Computed values

With BEEF-vdW on rev-vdW-DF2 geometries, we obtain for an ordered monolayer of the alcohol C8H18O (R-OH → RO* + ½ H2, R = octyl) on bare Ir(111) (4.49 molecules per nm², 2 per cell) (remark: not checked against measurements) a φ (uncoated substrate) of 5.72 eV. Calculations on an ordered monolayer of the carboxylic acid C3H6O2 (R-COOH → RCOO* + ½ H2, R = ethyl) on bare (111)-oriented aluminum surface (4.15 molecules per nm², 2 per cell) with rev-vdW-DF2 (remark: not checked against measurements) yield a φ (uncoated substrate) of 4.23 eV.